With DFT (r2SCAN), we obtain for LaNiO3 (R-3c) (+3% biaxial strain in the (0001) plane) a lattice constant a of 5.588 Å, a lattice constant c of 12.78 Å, a density of 7.078 g/cm³, a mean distance to the nearest neighbour of 2.063 Å, a shortest distance from O to its first shell of neighbours of 1.957 Å and a longest distance from O to its first shell of neighbours of 1.957 Å. Measurements on unstrained LaNiO3 (perovskite, R-3c) find a density of 7.212 g/cm³ (from unit-cell volume). Measurements on unstrained LaNiO3 (rhombohedral perovskite, R-3c) find a = 5.452, c = 13.157 Å.

With DFT (r2SCAN), we obtain for Ti3Pb (#63) a lattice constant a of 5.799 Å, a lattice constant b of 10.60 Å, a lattice constant c of 4.785 Å, a density of 7.922 g/cm³ and a mean distance to the nearest neighbour of 2.825 Å.

Calculations on Si5H10N2Te2 (#15) (pressurized to 6 GPa) with r2SCAN+rVV10 yield a lattice constant a of 10.90 Å, a lattice constant b of 9.593 Å, a lattice constant c of 8.635 Å, a density of 3.200 g/cm³, a mean distance to the nearest neighbour of 1.605 Å and a mean distance from the Si site to its 2 nearest neighbours of 1.473 Å.

With r2SCAN+D3(BJ), we obtain for SnO (#31) a lattice constant a of 3.307 Å, a lattice constant b of 5.747 Å, a lattice constant c of 4.037 Å, a density of 5.832 g/cm³, a mean distance to the nearest neighbour of 2.122 Å and a shortest distance from O to its first shell of neighbours of 2.122 Å. Measurements on SnO (P4/nmm) find a density of 6.45 g/cm³ (given as specific gravity).

Calculations on C2H6N10S2 (#2) ((001) plane strained biaxially by +1%) with HSE06+D3 yield a lattice constant a of 5.492 Å, a lattice constant b of 5.882 Å, a lattice constant c of 7.106 Å, a density of 1.794 g/cm³, a mean distance to the nearest neighbour of 1.249 Å and a shortest distance from C to its first shell of neighbours of 1.327 Å.

With HSE06+D3, we obtain for InGa2TeSe2 (#156) a lattice constant a of 3.955 Å, a lattice constant c of 25.35 Å, a density of 5.221 g/cm³, a mean distance to the nearest neighbour of 2.568 Å, a shortest distance from Se to its first shell of neighbours of 2.518 Å and a longest distance from Se to its first shell of neighbours of 2.621 Å.

With DFT (r2SCAN), we obtain for HfTi2Cr2N5 (R3m) (+0.8% biaxial strain in the (0001) plane) a lattice constant a of 3.067 Å, a lattice constant c of 36.29 Å, a density of 7.553 g/cm³, a mean distance to the nearest neighbour of 2.126 Å, a shortest distance from Hf to its first shell of neighbours of 2.201 Å and a longest distance from Hf to its first shell of neighbours of 2.204 Å.

Calculations on MgZn7O8 (#8) ((100) plane strained biaxially by -0.8%) with DFT (r2SCAN) yield a lattice constant a of 10.43 Å, a lattice constant b of 6.437 Å, a lattice constant c of 7.734 Å, a density of 5.366 g/cm³, a mean distance to the nearest neighbour of 1.966 Å and a shortest distance from O to its first shell of neighbours of 1.954 Å.